amorphous InGaZnO4, O atom (bonded to 1 In, 2 Ga and 1 Zn; 3.95 Å from the defect) at interstitial H (charge -1; as a hydroxyl; nearest metals Ga at 2.6 Å, Zn at 2.6 Å, Zn at 2.8 Å, In at 2.9 Å and In at 3.1 Å) / HSE06 on r2SCAN geometries (remark: such values missed their lab check; a learned potential made the glass; metals trap two of the electrons, and in HSE06 such forms are almost never as stable as charge +1) / ¹⁷O NMR quadrupolar coupling parameter C_Q: -2.48 MHz